Calculated properties

| Crystal | Space group | Case | Method | Remark | Result |
|---|---|---|---|---|---|
| GaAs | No. 216 | Bi on As's site at the Ga core of the 30° Shockley partial, Burgers vector 1/6⟨112⟩, line along ⟨110⟩, glide plane (111), core structure: glide set, with its core atoms paired along the line, one defect per 16.0 Å of line | HSE06 on r2SCAN geometries | the same calculation in r2SCAN missed its lab check in Si | segregation energy to the dislocation for charge state 0, sign chosen so that positive means attraction 0.35 eV |
| alpha-quartz SiO2 | P3221 | Hf on Si's site next to interstitial K, charge +1 | r²SCAN | such values missed their lab check | initial-state O 1s BE shift vs. pristine bulk (one atom, 4.4 Å from defect center) 1.14 eV; initial-state O 1s BE shift vs. pristine bulk (one atom, 5.0 Å from defect center) 0.92 eV |
| 4H-SiC | No. 186 | defect pair of a Mg atom occupying a Si lattice site and H at an interstitial site (Mg_Si–H_i), on the quasi-cubic site of Si, net spin 1 μB at charge 0 and 0 μB at charge -1 | DD-r2SCAN | - | configuration coordinate displacement ΔQ for the 0/-1 transition 0.82 amu^½ Å; maximum ionic displacement between the 0 and -1 charge states 0.07 Å |
| amorphous Hf2Si2O5N2 | - | reaction Hf-N + HCl → Hf-Cl + H-N of one molecule with one Hf-N bond, at one 2.41 Å bond picked as typical, with the attacked Hf bonded to 5 O and 3 N, and the leaving N to 2 Si and 2 Hf at angles of 90°, 97° and 129° to the bond, in the product | r2SCAN+rVV10 | a learned potential made the glass; other bonds change too; the molecule falls apart with no barrier; the attacked bond doesn't fully break | Hf–N distance (attacked atom to leaving atom) 2.45 Å; Hf(attacked)–Cl(molecule) distance 3.09 Å; separation between the incoming molecule's Cl and the transferred H 2.29 Å; r(leaving N···transferred H) 1.04 Å |
| sphalerite ZnSe | - | defect pair of a Cl atom occupying a Se lattice site and a N atom occupying a Se lattice site (ClSe–NSe), charge 0, Cs symmetry, local vibrational mode: the 3rd highest of 4, mainly a stretch of Zn-N | PBEsol at r2SCAN's lattice | - | harmonic frequency calculated in the 64-atom host supercell with one k-point 499 cm-1 |
| amorphous In-Ga-Zn-O (In:Ga:Zn = 1:3:6) | - | O atom (bonded to 4 Zn; 3.33 Å from the defect) at an O vacancy (charge +2; the missing O was bonded to 1 In, 1 Ga and 2 Zn; nearest metals Ga at 2.2 Å, Zn at 2.2 Å, Zn at 2.3 Å, In at 2.5 Å and Zn at 2.9 Å) | LAK on r2SCAN geometries | such values missed their lab check; a learned potential made the glass | ¹⁷O C_Q -2.80 MHz |
| gaseous AlMe2(OSiMe3) | - | name: dimethyl(trimethylsiloxo)aluminium | binary-encounter-Bethe (BEB) theory on Hartree-Fock orbitals with an ωB97M-V threshold | this method missed its lab check | maximum total electron ionization cross section σ_max 21.7 Å² |
| Ga2O3 with an amorphous structure | - | Ga atom (with a share of the trapped electrons; neighbours O at 1.82, 1.92 and 1.95 Å; nearest metal Ga at 2.33 Å; 3.89 Å from the defect) at interstitial H (charge -1; as a hydroxyl; nearest metals Ga at 2.5 Å, Ga at 2.5 Å, Ga at 2.8 Å, Ga at 2.9 Å and Ga at 3.1 Å) | r²SCAN | such values missed their lab check; a learned potential made the glass; metals trap two of the electrons | ⁷¹Ga NMR quadrupolar coupling parameter C_Q -31.1 MHz; EFG tensor asymmetry 0.62 |
| interstitial O atom in the vicinity of the a-SiO2/a-InGaZnO4 interface | - | 1.8 Å into the amorphous SiO2 from interface 1, bonded to 2 Si at charge +2, bonded to 2 Si at charge -2, Fermi level at the VBM of amorphous InGaZnO4, against O2 molecules | r²SCAN | one site in one model; not checked against measurements | E_form(q = 0) 1.56 eV; E_form(q = -1) 2.62 eV; E_form(q = -2) 4.00 eV |
| HfF4(100) plus one HfF4 unit | - | reaction Hf* + 4 F* + 3 SiI4(g) → HfFI3(g) + 3 SiFI3(g) at the added Hf atom (originally bonded to 6 F), 1.52 nm² cell | HSE06-D3(BJ)//r2SCAN+rVV10 | r2SCAN+rVV10 missed its lab check on which materials etch | overall reaction energy per atom removed 1.22 eV |
| 0.781 at.% In-substituted Si (Fd-3m, impurity density 3.9×10²⁰ cm⁻³) | - | periodic array of neutral dopants, at the undoped r2SCAN lattice, no spin-orbit coupling | TASK on r2SCAN geometries | not checked against measurements | doped-to-undoped band velocity ratio at the Fermi surface, corrected for supercell band folding 0.90; Fermi-surface spectral weight of the unfolded band 73 %; In-projected weight of the band at EF 8.4 %; pre-doping band weight on the replaced atom at EF 0.8 % |
| bare RuAl(110) | - | ordered monolayer of the thiol C11H24OS (R-SH → RS* + ½ H2, R = 11-hydroxyundecyl), 3.19 molecules per nm², 2 per cell | rev-vdW-DF2 | not checked against measurements; r2SCAN+rVV10's magnetism here may be an artefact | per-molecule reaction energy ΔEr (from the uncoated surface and gaseous reactant, ΔEr < 0 favorable) -3.03 eV; areal reaction energy ΔE/A (uncoated surface and gas as reference, ΔE < 0 favorable) -9.7 eV/nm²; work function of the bare surface 4.95 eV |
| bixbyite In2O3 | No. 206 | defect pair of an Al atom occupying an In lattice site and a Mg atom occupying an In lattice site (AlIn–MgIn), charge 0, spin 1/2, on the In site with 6 O at a mean 2.18 Å and the In site with 6 O at a mean 2.19 Å, about C1 symmetry, nucleus: In with 6 O at 2.10 to 2.26 Å, 3.93 Å from the atom with the most spin | r2SCAN on HSE06 geometries | a lower, rearranged state exists | e²Qq/h of ¹¹⁵In 129 MHz; net unpaired spin inside the atomic Voronoi polyhedron -0.001 electrons |
| a 5-layer stack of MoSe2 in AbA BcB CaC AbA CaC stacking | - | sites lettered from the bottom, anions in capitals | rev-vdW-DF2 with spin-orbit coupling | not checked against measurements | electrostatic potential offset of layer 2 relative to layer 1 (averaged over each layer's atoms, layers labelled from the bottom) -43.6 mV; electrostatic potential offset of layer 3 relative to layer 2 (averaged over each layer's atoms, layers labelled from the bottom) -54.7 mV; electrostatic potential offset of layer 4 relative to layer 3 (averaged over each layer's atoms, layers labelled from the bottom) -52.0 mV; electrostatic potential offset of layer 5 relative to layer 4 (averaged over each layer's atoms, layers labelled from the bottom) 40.8 mV |
| the reaction Al(acac)* → Al* + acac* on Al-terminated Ni2Al3(10-11) | - | acac: acetylacetonate | rev-vdW-DF2 | this method puts whole depositions too far uphill | energy change of the surface reaction, each species adsorbed on its own -0.33 eV |
| wurtzite GaN | - | defect pair of a Li atom occupying a Ga lattice site and a Zn atom occupying a Ga lattice site (LiGa–ZnGa), net spin 1 μB at charge 0 and 2 μB at charge -1, in a metastable form at charge -1 | r²SCAN | the spin is unsure; this method missed its lab check | transition level ε(0/1−) measured from the VBM 2.20 eV; transition level ε(0/1−) measured down from the CBM 0.16 eV |